Computed values

According to PBEsol, tetragonal Li<sub>2</sub>RbCsTe<sub>2</sub> (space group P4mm) has an electron effective mass of 0.24 m_e.